Simulation summary

We ran DFT (PBEsol) on Sn_3 on TiN(111):NH, with NH in all sites of the next N layer (putative global minimum, unreacted with the surface) (remark: the same calculation in r2SCAN+rVV10 missed its lab check; the program warned about an electronic state; an idealized termination) and found that its binding energy per atom relative to free atoms (positive = bound) is 2.33 eV.
We ran r2SCAN-D4//ωB97X-D3(BJ) on the gas-phase dissociative electron attachment e⁻ + VOBr2 → VBr2⁻ + O (remark: not checked against measurements) and found that its thermodynamic energy threshold E_thr at 0 K is 4.48 eV.
When an O atom (neighbours Ga at 1.78 Å (which has 4 O), Zn at 1.89 Å (4 O), Zn at 1.96 Å (6 O); 3.32 Å from the defect) at an O vacancy (charge +2; the missing O was bonded to 1 Ga and 2 Zn; nearest metals Ga at 2.0 Å, Ga at 3.0 Å, Zn at 3.0 Å, Zn at 3.0 Å and Ga at 3.1 Å) in amorphous InGaZnO4 (cooled at 270 K/ps) is calculated with LAK ΔSCF on r2SCAN geometries (remark: not checked against measurements; a learned potential made the glass; includes a lasting rearrangement of the glass; without the cell's charged background, about 0.2 eV higher per unit of positive charge), the EB(O 1s) − ⟨EB(O 1s, defect-free film)⟩ is 0.50 eV.
When gaseous Ir(Me-amd)(C2H4)2 (name: (N,N'-dimethylacetamidinato)bis(ethylene)iridium) is calculated with ωB97M-V without VV10//ωB97X-D3(BJ) (remark: not checked against measurements), the mean static electronic polarizability volume α′ is 22.7 Å^3.
We ran DFT (PBEsol) on Ta diffusion in bulk fcc Cu (remark: the same calculation in r2SCAN missed its lab check) and found that its activation energy for migration of the Ta–vacancy pair on Cu sites is 0.75 eV.
We ran a mean-field microkinetic model on RPBE//rev-vdW-DF2 (worse than guessing on published processes) on thermal ALD of TiSi2 on Si-terminated C54-TiSi2(111) from Ti(N(CH3)2)2Cl2, then SiHCl3, then H2 (doses: 10 Pa for 2 s then 100 Pa for 10 s then 100 Pa for 10 s, with 5 s purges) (remark: this model missed its lab check; growth from the precursor alone may be false; the model has no sink for the precursor's carbon, so any that stays limits growth; saturation is unsure, as dense layers rebuild the surface; no growth of TiSi2; that may be false, as this functional puts deposition too far uphill) and found that its net Si deposition per ALD cycle at 100 °C is 0.00 atoms/nm², its net Ti deposition per ALD cycle at 100 °C is 0.00 atoms/nm², its net Si deposition per ALD cycle at 200 °C is 0.00 atoms/nm² and its net Ti deposition per ALD cycle at 200 °C is 0.00 atoms/nm².
We ran harmonic transition-state theory on optB88-vdW//rev-vdW-DF2 on the reaction SiH2N(CH3)2* → SiHN(CH3)2* + H* on Mo(111) (remark: the same calculation in rev-vdW-DF2 missed its lab check on barriers) and found that its log10(kf/s⁻¹) at 200 °C is 10.7, its log10(kf/s⁻¹) at 300 °C is 11.2, its log10(kf/s⁻¹) at 400 °C is 11.5 and its base-10 logarithm of the per-site reverse rate constant in s⁻¹ at 300 °C and unit coverages is 8.9.
We ran harmonic transition-state theory on optB88-vdW//rev-vdW-DF2 on CH2CNH* -> CH2CN* + H* on δ-Ni2Si(100) with Ni termination, in the b < a < c setting (remark: the same calculation in rev-vdW-DF2 missed its lab check on barriers) and found that its log10(kf/s⁻¹) at 200 °C is 3.7, its log10(kf/s⁻¹) at 300 °C is 5.5, its log10(kf/s⁻¹) at 400 °C is 6.9, its base-10 logarithm of the per-site reverse rate constant in s⁻¹ at 300 °C and unit coverages is 3.8 and its log10 of the reactive sticking coefficient at 300 °C is 0.0.
We ran DD-r2SCAN on the fluorine-nitrogen pair (FO–NO) in sapphire (Al2O3) (lowest-energy configuration for each charge state) (remark: the pair may not be bound; not checked against measurements) and found that its relaxation volume for q = +2, EF at the VBM is 5.8 Å^3, its relaxation volume (charge state +2, electron reservoir at the CBM) is 21.9 Å^3, its dE_f/dε_∥ ((001) biaxial strain, tension positive, charge state +2, EF = E_VBM) is -36 meV/%, its dE_f/dε for uniaxial stress ∥ [100] (ε > 0 in tension, q = +2, EF = E_VBM, min. over orientations) is -23 meV/% and its upper limit over orientations of the formation energy vs. tensile strain slope, uniaxial stress along [100], charge +2, Fermi energy at the valence band edge is 6 meV/%.
We ran r2SCAN+rVV10 on the etch step *Al + *NH2 + HCl(g) → *Al-Cl + NH3(g) (HCl turning NH2 into NH3) on NH2/NH3-terminated AlN(0001) (3:1 ratio, all topmost Al sites occupied) (1.00 nm² surface cell) (remark: not checked against measurements; other bonds change too; the polar slab has an unscreened field) and found that its energy of the separated products relative to the separated reactants is 1.12 eV.
We ran HSE06-D3(BJ)//r2SCAN+rVV10 on the reaction O-H* + Hf(MeCp)2Me(OMe) → O-Hf(MeCp)2(OMe)* + CH4 (Hf(MeCp)2Me(OMe) = methoxo(methyl)bis(methylcyclopentadienyl)hafnium) on a-HfO2 (6.7 OH/nm²) (1.19 nm² supercell) (remark: not checked against measurements; one patch of a glass that a learned potential made) and found that its ΔE_rxn (separated reactants → adsorbed products) is -2.94 eV, its energy of the separated products relative to the separated reactants is -2.57 eV and its gaseous product desorption energy is 0.36 eV.
We ran PBEsol ΔSCF on r2SCAN+rVV10 geometries on a surface O atom (bonded to 5 Mg; level with the surface's top heavy atom; one of 16 alike) of pristine MgO(100) and found that its binding energy Eb of the oxygen 1s level with respect to the vacuum level on a scale anchored to one measured peak is 533.90 eV and its O 1s core-level shift with respect to the substrate line is -0.14 eV.